Relaxed structures from a DFT study of Si on As's site at the Al core of the 90° Shockley partial in AlAs (F-43m)

They can include metastable forms and reference structures, such as a clean host or a free molecule. Learned potentials proposed many of the starting structures, and made any amorphous part.

The host after the guest has left (288 Al and 288 As atoms), relaxed in r2SCAN:
576
Lattice="19.6482 -19.728 0.0167 22.0094 19.728 -0.0284 0 0 16.0645" pbc="T T T"
As 20.434 -16.854 0.016
Al 22.726 -16.017 0.023
As 15.676 -13.567 0.01
As 22.628 -13.557 0.016
Al 17.998 -12.742 0.015
Al 24.911 -12.686 0.009
As 10.987 -10.275 0.02
As 17.977 -10.275 0.011
As 24.895 -10.241 0.008
Al 20.3 -9.453 0.012
As 20.346 -6.989 0.01
As 27.23 -6.985 0.01
Al 15.719 -6.175 0.004
Al 22.669 -6.155 0.012
Al 29.544 -6.198 0.028
Al 8.625 -6.124 0.019
As 15.855 -3.707 0
As 22.805 -3.693 0.011
As 29.605 -3.742 0.024
As 8.552 -3.647 0.024
Al 3.822 -2.864 0.015
Al 18.225 -2.885 0.007
Al 25.138 -2.857 0.016
As 18.569 -0.434 0.008
Al 1.108 0.418 0.022
Al 20.913 0.421 0.015
As 35.468 2.82 -0.011
As 7.622 2.894 -0.003
As 21.187 2.874 0.003
Al 16.666 3.749 -0.005
Al 23.53 3.711 0.01
As 30.645 6.123 0.015
As 16.726 6.184 0.001
As 23.633 6.172 0.005
Al 19.039 6.996 0
Al 25.971 6.985 0.012
Al 32.986 6.956 -0.002
As 12.151 9.436 0
As 19.058 9.447 0.001
As 26.003 9.454 0.002
Al 14.465 10.204 0.007
Al 21.363 10.282 -0.005
Al 28.332 10.279 0.01
As 14.448 12.632 0.027
As 21.325 12.741 -0.012
As 28.313 12.754 -0.005
Al 23.633 13.568 -0.012
As 23.523 16.028 -0.023
As 3.46 -0.415 0.085
Al 8.032 0.445 0.064
Al 30.636 3.638 0.059
Al 31.934 -3.027 0.161
As 32.483 -0.622 0.552
As 34.784 -0.626 1.699
As 12.243 -3.619 1.899
Al 11.014 0.653 1.872
As 16.969 -16.854 2.013
Al 19.276 -16.021 2.023
As 19.169 -13.561 2.021
As 26.057 -13.508 2.003
Al 14.469 -12.781 2.021
Al 21.477 -12.733 2.022
As 14.475 -10.291 2.017
As 21.454 -10.274 2.018
As 28.329 -10.25 2.008
Al 16.81 -9.463 2.021
Al 30.642 -9.489 2.02
Al 9.824 -9.426 2.035
Al 23.76 -9.433 2.02
As 30.634 -7.063 2.033
As 16.861 -6.987 2.024
As 23.802 -6.979 2.018
As 9.834 -6.925 2.027
Al 19.203 -6.169 2.02
Al 26.113 -6.151 2.02
Al 12.184 -6.112 1.97
As 5.046 -3.664 2.03
As 19.343 -3.703 2.023
As 26.229 -3.697 2.023
Al 35.145 -3.051 1.981
Al 14.663 -2.884 1.976
Al 21.694 -2.861 2.021
Al 28.552 -2.894 2.049
As 15.095 -0.426 2.026
As 22.047 -0.412 2.01
As 28.858 -0.443 2.019
Al 17.474 0.421 2.005
Al 24.432 0.418 1.995
Al 39.309 0.418 1.983
As 4.228 2.877 2.011
As 17.732 2.87 2.004
As 24.695 2.874 2.004
As 10.902 3.039 1.984
Al 34.172 3.56 2.002
Al 20.061 3.707 2.007
Al 27.075 3.659 2.026
Al 6.476 3.779 1.986
Al 13.223 3.789 2.039
As 27.14 6.138 2.012
As 34.146 6.068 1.994
As 13.276 6.216 2.007
As 20.166 6.163 2.008
Al 29.488 6.944 2.042
Al 8.694 7.048 1.975
Al 15.594 6.986 2.018
Al 22.485 6.999 2.01
As 15.605 9.423 2.025
As 29.511 9.437 2.016
As 22.52 9.462 2.005
Al 17.903 10.256 2.009
Al 24.841 10.289 2.006
As 17.864 12.707 2.005
As 24.816 12.757 1.998
Al 20.154 13.551 1.995
Al 27.137 13.593 2.004
As 20.04 16.007 1.981
Al 22.324 16.849 1.982
As 21.996 19.304 1.989
Al 32.949 -6.346 2.067
Al 7.369 -2.793 2.062
Al 4.663 0.437 2.06
As 31.749 2.797 2.086
As 32.921 -3.95 2.152
As 7.08 -0.33 2.18
Al 31.149 0.389 2.307
As 11.799 -0.455 3.865
As 38.098 -0.421 3.927
Al 35.632 0.339 3.884
As 20.442 -16.852 4.027
Al 22.734 -16.014 4.038
As 15.664 -13.593 4.023
As 22.63 -13.558 4.03
Al 17.987 -12.757 4.026
Al 24.921 -12.715 4.03
As 10.989 -10.295 4.034
As 17.977 -10.289 4.024
As 24.896 -10.264 4.026
Al 20.3 -9.459 4.025
Al 13.312 -9.43 4.019
Al 27.195 -9.439 4.021
As 20.353 -6.996 4.022
As 27.216 -6.999 4.028
As 13.337 -6.933 4.006
Al 22.673 -6.153 4.025
Al 29.524 -6.21 4.04
Al 15.693 -6.139 4.023
Al 8.675 -6.043 4.042
As 36.275 -3.761 4.032
As 15.791 -3.657 4.026
As 22.814 -3.697 4.022
Al 3.797 -2.871 4.027
Al 11.156 -2.854 3.971
Al 18.183 -2.87 4.018
Al 25.146 -2.854 4.041
As 3.466 -0.416 4.019
As 18.508 -0.417 4.044
As 25.498 -0.412 4.028
Al 1.13 0.422 4.001
Al 20.884 0.42 4.008
As 35.417 2.809 3.991
As 14.323 2.889 4.007
As 21.191 2.872 4.008
As 7.539 3.031 4.028
Al 16.635 3.706 4.022
Al 23.538 3.703 4.01
Al 37.754 3.661 3.984
Al 9.807 3.866 4.047
As 16.717 6.154 4.022
As 23.642 6.17 4.01
As 9.84 6.287 3.987
Al 32.985 6.932 4.014
Al 12.149 7.039 4.019
Al 19.028 6.981 4.017
Al 25.979 6.991 4.014
As 19.052 9.433 4.012
As 12.149 9.466 4.017
As 26.018 9.467 4.009
Al 14.466 10.223 4.042
Al 21.356 10.273 4.011
Al 28.351 10.302 4.018
As 21.317 12.732 4.002
As 28.354 12.795 4.008
Al 16.715 13.518 4.018
Al 23.623 13.56 4.002
As 23.506 16.019 3.991
Al 18.871 16.865 3.976
As 29.562 -3.782 4.065
As 8.693 -3.517 4.052
Al 31.844 -2.96 4.127
As 32.284 -0.62 4.107
Al 27.884 0.357 4.145
Al 14.071 0.451 4.077
As 28.216 2.829 4.053
Al 30.619 3.59 4.122
As 30.646 6.089 4.066
As 14.446 12.648 4.07
Al 8.031 0.641 4.303
Al 10.33 0.632 5.487
Al 39.295 0.406 5.933
As 16.948 -16.863 6.022
Al 19.263 -16.033 6.032
As 19.162 -13.57 6.035
Al 14.491 -12.757 6.03
Al 21.472 -12.739 6.038
As 14.484 -10.277 6.023
As 21.449 -10.278 6.034
As 28.335 -10.24 6.031
Al 16.816 -9.457 6.026
Al 30.647 -9.466 6.041
Al 9.824 -9.43 6.041
Al 23.755 -9.435 6.031
As 16.864 -6.987 6.017
As 23.798 -6.981 6.033
As 30.645 -7.036 6.049
As 9.837 -6.93 6.044
Al 19.202 -6.17 6.023
Al 12.184 -6.097 6.035
Al 26.11 -6.149 6.036
As 5.007 -3.706 6.028
As 19.335 -3.709 6.014
As 26.231 -3.704 6.047
As 12.245 -3.601 6.05
Al 21.679 -2.868 6.018
Al 35.132 -2.909 6.036
Al 7.312 -2.819 6.048
As 34.883 -0.46 6.031
As 22 -0.418 6.005
Al 24.34 0.426 6.004
As 4.205 2.879 6.039
As 17.742 2.861 6.023
As 24.67 2.881 6.023
As 10.969 2.962 5.973
Al 34.232 3.626 6.035
Al 20.065 3.696 6.018
Al 27.04 3.694 6.034
Al 13.252 3.763 6.021
As 34.18 6.113 6.021
As 13.286 6.202 6.01
As 20.17 6.156 6.02
As 27.124 6.164 6.029
Al 15.595 6.987 6.034
Al 22.488 6.988 6.018
Al 8.696 7.053 6.009
As 15.611 9.425 6.045
As 29.506 9.447 6.03
As 22.517 9.45 6.016
Al 17.91 10.25 6.021
Al 24.836 10.273 6.017
As 17.876 12.696 6.013
As 24.801 12.736 6.008
Al 20.158 13.56 6.007
Al 27.118 13.562 6.011
As 20.041 16.019 5.986
Al 22.327 16.859 5.996
As 22.019 19.317 5.98
As 26.054 -13.506 6.053
Al 32.946 -6.259 6.089
As 32.911 -3.834 6.143
Al 14.655 -2.814 6.061
Al 28.531 -2.802 6.057
As 29.12 -0.452 6.075
As 6.756 -0.412 6.122
Al 4.477 0.42 6.074
Al 17.37 0.418 6.068
As 31.9 2.756 6.132
Al 6.461 3.777 6.061
Al 29.474 6.96 6.051
As 14.98 -0.36 6.178
Al 32.462 0.316 6.288
As 10.198 -0.414 7.739
Al 27.788 0.369 7.896
Al 36.017 0.402 7.944
As 20.426 -16.856 8.045
As 15.677 -13.564 8.043
As 22.625 -13.558 8.048
Al 17.999 -12.741 8.044
Al 24.908 -12.686 8.047
As 17.976 -10.276 8.038
As 24.894 -10.24 8.042
Al 13.315 -9.455 8.034
Al 20.298 -9.453 8.04
Al 27.199 -9.425 8.037
As 13.364 -6.974 8.018
As 20.339 -6.992 8.036
As 27.227 -6.983 8.044
Al 15.713 -6.168 8.028
Al 22.66 -6.156 8.036
As 36.292 -3.796 8.013
As 15.848 -3.705 8.02
As 22.78 -3.699 8.035
Al 3.814 -2.866 8.047
Al 18.212 -2.881 8.027
Al 25.104 -2.853 8.025
Al 10.829 -2.802 7.956
As 18.579 -0.437 8.007
As 25.419 -0.408 8.022
As 38.321 -0.436 8.008
Al 1.112 0.416 8.05
Al 20.9 0.422 8.009
As 28.186 2.833 8.036
As 35.475 2.831 8.04
As 7.618 2.885 8.029
As 21.193 2.873 8.028
As 14.404 3.017 8.024
Al 23.53 3.709 8.029
Al 37.789 3.7 8.017
Al 9.862 3.795 7.984
Al 16.691 3.765 8.031
As 9.846 6.232 7.997
As 16.756 6.201 8.036
As 23.633 6.17 8.032
Al 32.972 6.937 8.024
Al 12.15 7.013 8.017
Al 19.056 7.008 8.03
Al 25.967 6.985 8.037
As 12.152 9.444 8.02
As 19.069 9.456 8.03
As 25.997 9.451 8.031
Al 21.371 10.286 8.024
Al 28.327 10.266 8.038
As 21.327 12.743 8.015
As 28.299 12.736 8.025
Al 16.725 13.493 8.02
Al 23.633 13.567 8.017
As 23.518 16.025 8.005
Al 18.894 16.829 8.009
Al 22.716 -16.018 8.056
As 10.982 -10.291 8.052
Al 29.538 -6.193 8.055
Al 8.607 -6.142 8.052
As 8.516 -3.68 8.059
As 29.592 -3.748 8.06
As 3.455 -0.417 8.117
Al 7.911 0.412 8.103
Al 30.593 3.574 8.087
As 30.637 6.078 8.054
Al 14.458 10.236 8.05
As 14.434 12.673 8.082
Al 31.906 -3.024 8.214
Al 13.961 0.622 8.275
As 32.417 -0.616 8.683
Al 11.644 0.626 9.412
As 34.73 -0.614 9.763
As 12.258 -3.584 9.902
As 16.983 -16.847 10.045
As 26.058 -13.519 10.036
As 14.471 -10.293 10.049
As 21.449 -10.275 10.049
As 28.332 -10.257 10.036
Al 16.807 -9.466 10.048
Al 30.649 -9.504 10.043
As 30.644 -7.08 10.047
As 16.856 -6.995 10.046
As 23.786 -6.983 10.047
Al 19.194 -6.174 10.046
Al 26.097 -6.163 10.046
Al 12.188 -6.079 9.991
As 19.327 -3.71 10.046
As 26.186 -3.709 10.04
Al 35.147 -3.035 10.023
Al 21.669 -2.864 10.042
Al 14.699 -2.835 10.007
As 28.759 -0.455 9.983
As 15.283 -0.437 10.047
As 21.978 -0.412 10.036
Al 17.555 0.409 10.041
Al 24.313 0.439 10.016
Al 39.371 0.432 10.017
As 4.219 2.87 10.042
As 10.962 2.948 9.972
As 17.771 2.865 10.033
As 24.671 2.886 10.045
Al 34.18 3.568 10.035
Al 20.078 3.707 10.04
Al 27.048 3.684 10.044
Al 6.473 3.764 10.009
Al 13.225 3.82 9.996
As 34.137 6.071 10.029
As 13.293 6.247 10.037
As 20.179 6.164 10.038
As 27.129 6.156 10.049
Al 8.698 7.039 9.998
Al 15.606 6.999 10.039
Al 22.492 7.001 10.04
As 29.512 9.437 10.046
As 22.523 9.462 10.035
Al 17.914 10.258 10.039
Al 24.841 10.289 10.037
As 17.878 12.705 10.035
As 24.813 12.754 10.029
Al 20.166 13.548 10.028
Al 27.133 13.587 10.034
As 20.058 16.003 10.014
Al 22.34 16.848 10.018
As 22.041 19.304 10.039
Al 19.288 -16.016 10.057
As 19.172 -13.558 10.052
Al 14.466 -12.78 10.051
Al 21.478 -12.733 10.055
Al 9.824 -9.42 10.062
Al 23.753 -9.437 10.051
As 9.841 -6.92 10.055
Al 32.939 -6.301 10.132
As 5.036 -3.675 10.061
Al 28.5 -2.914 10.051
Al 7.355 -2.801 10.098
Al 4.645 0.427 10.106
As 31.743 2.762 10.149
Al 29.483 6.942 10.064
As 15.616 9.435 10.051
As 7.027 -0.35 10.242
As 32.894 -3.875 10.25
Al 31.022 0.385 10.425
As 11.805 -0.389 11.729
As 38.141 -0.424 11.941
Al 35.749 0.406 11.861
Al 27.183 -9.475 12.048
Al 13.311 -9.42 12.048
As 13.336 -6.923 12.03
As 29.482 -3.915 12.042
As 36.294 -3.772 12.05
As 15.809 -3.684 12.048
Al 25.104 -2.868 12.048
Al 11.195 -2.772 11.966
As 25.375 -0.413 12.042
Al 14.097 0.416 11.979
Al 27.692 0.408 11.971
As 14.327 2.876 11.982
As 35.451 2.851 12.018
As 7.558 3.01 12.042
Al 16.631 3.696 12.023
Al 37.789 3.69 12.013
Al 9.838 3.825 11.977
As 16.726 6.145 12.041
As 9.848 6.258 11.999
Al 32.982 6.946 12.043
Al 12.147 7.038 12.034
Al 19.033 6.977 12.043
As 19.059 9.429 12.043
As 26.02 9.479 12.045
Al 21.362 10.27 12.043
Al 28.354 10.313 12.045
As 21.326 12.728 12.036
As 28.363 12.805 12.037
Al 16.728 13.504 12.046
Al 23.63 13.558 12.036
As 23.517 16.017 12.028
Al 18.889 16.851 12.005
As 20.448 -16.852 12.065
Al 22.741 -16.02 12.071
As 15.673 -13.573 12.054
As 22.627 -13.565 12.064
Al 17.997 -12.747 12.057
Al 24.919 -12.73 12.057
As 10.986 -10.284 12.065
As 17.977 -10.283 12.055
As 24.882 -10.282 12.056
Al 20.298 -9.458 12.056
As 20.342 -6.996 12.053
As 27.182 -7.042 12.054
Al 29.501 -6.327 12.056
Al 15.699 -6.154 12.051
Al 22.659 -6.158 12.053
Al 8.685 -6.025 12.064
As 22.782 -3.7 12.051
As 8.721 -3.502 12.072
Al 3.807 -2.874 12.063
Al 18.196 -2.876 12.054
As 3.493 -0.417 12.091
As 18.596 -0.433 12.077
Al 1.16 0.425 12.057
Al 20.923 0.425 12.071
As 28.198 2.84 12.074
As 21.196 2.879 12.055
Al 23.532 3.72 12.051
As 30.639 6.102 12.098
As 23.642 6.183 12.05
Al 25.976 7.005 12.051
As 12.149 9.465 12.05
Al 14.468 10.212 12.065
As 14.457 12.639 12.096
Al 31.703 -3.049 12.248
Al 30.616 3.611 12.15
Al 8.048 0.616 12.322
As 31.176 -0.631 12.754
Al 10.392 0.673 13.394
As 28.897 -0.61 13.845
As 34.845 -0.485 13.893
Al 28.477 -3.029 14.048
Al 35.132 -2.947 14.037
As 15.097 -0.432 14.046
Al 39.307 0.416 13.968
As 10.957 2.989 13.974
Al 13.233 3.768 13.954
As 13.286 6.201 14.033
As 34.192 6.152 14.048
Al 8.703 7.034 14.019
Al 15.598 6.976 14.044
Al 17.914 10.241 14.049
As 17.885 12.687 14.042
As 24.809 12.742 14.046
Al 20.165 13.554 14.038
Al 27.128 13.568 14.042
As 20.052 16.015 14.017
Al 22.337 16.857 14.03
As 22.022 19.315 14.014
As 16.958 -16.856 14.054
Al 19.274 -16.029 14.068
As 19.162 -13.568 14.069
As 26.06 -13.514 14.081
Al 14.506 -12.737 14.063
Al 21.472 -12.742 14.07
As 14.489 -10.261 14.053
As 21.442 -10.283 14.067
As 28.335 -10.258 14.059
Al 16.823 -9.453 14.062
Al 30.647 -9.488 14.079
Al 9.827 -9.418 14.073
Al 23.747 -9.449 14.062
As 30.642 -7.058 14.086
As 16.869 -6.986 14.054
As 23.776 -6.997 14.064
As 9.842 -6.917 14.072
Al 32.95 -6.303 14.111
Al 19.206 -6.17 14.063
Al 26.088 -6.197 14.065
Al 12.187 -6.085 14.058
As 5.026 -3.699 14.063
As 19.343 -3.709 14.058
As 26.159 -3.749 14.064
As 12.248 -3.583 14.063
Al 14.671 -2.885 14.08
Al 21.688 -2.866 14.067
Al 7.34 -2.828 14.066
As 22.021 -0.416 14.079
Al 4.53 0.424 14.135
Al 17.479 0.419 14.063
Al 24.35 0.442 14.071
As 4.223 2.878 14.073
As 17.729 2.868 14.05
As 24.668 2.892 14.064
Al 20.061 3.703 14.058
Al 27.031 3.701 14.061
Al 34.271 3.681 14.063
Al 6.481 3.771 14.068
As 20.166 6.16 14.057
As 27.126 6.17 14.063
Al 22.486 6.994 14.058
Al 29.471 6.982 14.081
As 15.616 9.409 14.065
As 22.519 9.455 14.054
As 29.506 9.465 14.06
Al 24.839 10.279 14.054
As 32.917 -3.872 14.166
As 6.833 -0.415 14.194
As 31.94 2.827 14.159
Al 32.615 0.435 14.4
As 10.505 -0.338 15.808
Al 35.96 0.379 15.883
As 13.365 -6.965 16.048
As 36.291 -3.799 16.026
Al 10.883 -2.807 16.012
As 25.561 -0.412 16.011
As 38.277 -0.437 16.003
Al 27.958 0.415 16.014
As 28.239 2.862 16.042
As 14.305 3.027 16.04
Al 37.787 3.692 16.047
Al 9.844 3.82 15.976
As 9.844 6.245 16.032
Al 12.152 7.005 16.045
Al 16.727 13.486 16.042
Al 18.891 16.828 16.027
Al 13.322 -9.447 16.068
Al 27.203 -9.431 16.066
Al 14.433 0.652 16.058
